Simulation summary

Q: What does HSE06 on r2SCAN+rVV10 geometries give for an unsupported 2-cation-layer (100) slab cleaved from ferroelectric o-HfO2 (Pca21) (polar c axis, 2 O replaced with F (2 F per O) on each face of a 25 Å² surface cell) (remark: this method missed its lab check; the k-mesh can miss a band edge)?
A: The ionisation energy (from the bulk band edge, mean of both faces) is 10.58 eV.

Q: What does HSE06 on r2SCAN+rVV10 geometries give for a free-standing (001) film of 6 cation layers cut from tetragonal (P42/nmc) Hf0.5Zr0.5O2 (indexed on a 3.6 × 3.6 × 5.2 Å cell, Hf and Zr in alternate planes, with 1 × (3 O replaced by 2 N) on each face per 26 Å² cell) (remark: not checked against measurements; the film left that phase as it relaxed, and what it became depends on the search; the k-mesh can miss a band edge)?
A: The ionisation energy (mean of both faces) is 7.59 eV, the electron affinity (mean of both faces) is 3.27 eV and the theoretical band gap (counting any surface states) is 4.3 eV.

Task: estimate the one-shot HSE06 on r2SCAN+rVV10 orbitals and geometries result for an m-ZrO2 (-111) slab in vacuum (P21/c, 5 cation layers) (zero adsorbate coverage) (remark: this method missed its lab check; the k-mesh can miss a band edge).
Answer: ionisation energy (from the bulk band edge, mean of both faces) 7.89 eV